DFT results

PBEsol predicts that Ti₃Ru₂Al₃ intermetallic (space group No. 25) (+1.6% [100] uniaxial strain, lateral dimensions fixed) has a magnetization M of 0.07 μ_B/atom.

r²SCAN+rVV10 predicts that EuFe₂PAs (space group No. 107) (uniaxial [100] strain of -2.4%) has a magnetization M of 2.06 μ_B/atom.

PBE gives CrNiAs2Se6 (space group C2) (at 4 GPa) a magnetization M of 0.20 μ_B/atom.

r²SCAN gives a free-standing 2D crystal of vanadium diselenide (remark: doubtful) a magnetization M of 0.36 μ_B/atom.

MS2 predicts that YMn₂Al₃ intermetallic (space group No. 191) has a magnetization M of 0.97 μ_B/atom.

vdW-DF predicts that RuCo intermetallic (space group No. 221) has a magnetization M of 0.78 μ_B/atom.

r²SCAN0 gives bismuth nickelate (space group No. 161) (in the ferromagnetic phase) (remark: doubtful) a magnetization M of 0.20 μ_B/atom.

LDA+U predicts that CdMnTi2O6 (space group R3) (-0.75% biaxial strain in the (0001) plane) has a magnetization M of 0.50 μ_B/atom.

HSE03 gives the strontium cerium aluminum oxide SrCeAlO₄ (space group No. 107) a magnetization M of 0.14 μ_B/atom.

r²SCAN gives HfTiNbVN₄ (space group No. 10) (remark: doubtful) a magnetization M of 0.14 μ_B/atom.

WC gives the magnesium vanadium oxide MgVO₃ (space group No. 63) a magnetization M of 0.20 μ_B/atom.

PBEsol gives MnFeCo₃Pd₃ intermetallic (space group No. 99) a magnetization M of 1.50 μ_B/atom.

PBE predicts that the vanadium hafnium molybdenum sulfide V₂HfMoS₈ (space group No. 65) has a magnetization M of 0.18 μ_B/atom.

PBE predicts that MgMnTe2 (space group P-3m1) (remark: not the ground state) has a magnetization M of 1.25 μ_B/atom.

LDA gives the lanthanum gold cobalt antimonide La₂AuCoSb₄ (space group No. 115) (biaxial ε_∥ = +0.75%, (001) plane) a magnetization M of 0.19 μ_B/atom.

r²SCAN predicts that the cadmium cobalt oxide CdCo₃O₄ (space group No. 156) has a magnetization M of 1.13 μ_B/atom.

PBEsol gives Fe₄CoPt₅ intermetallic (space group No. 123) (uniaxial [100] strain of -0.75%) a magnetization M of 1.51 μ_B/atom.

LDA gives cobalt(II) iodide (space group No. 164) (at 0.5 gigapascals) a magnetization M of 0.32 μ_B/atom.

LDA predicts that the iron nickel selenide Fe₃Ni₃Se₈ (space group No. 12) (biaxial ε_∥ = -4.5%, (001) plane) has a magnetization M of 0.05 μ_B/atom.

WC gives the iron antimonide Fe₂Sb (space group No. 129) a magnetization M of 1.57 μ_B/atom.

PBE predicts that a sheet of VAsI has a magnetization M of 0.33 μ_B/atom.

r²SCAN gives stannite-type CFTSe (biaxial ε_∥ = +0.5%, (001) plane) a magnetization M of 0.00 μ_B/atom.

r²SCAN+rVV10 predicts that the molybdenum rhenium sulfide Mo₂ReS₆ (space group No. 156) (at 1.5 gigapascals) (remark: doubtful) has a magnetization M of 0.11 μ_B/atom.

rSCAN predicts that MnFeCo₂Ni₄ intermetallic (space group No. 25) (uniaxial [001] strain of +1%) has a magnetization M of 1.54 μ_B/atom.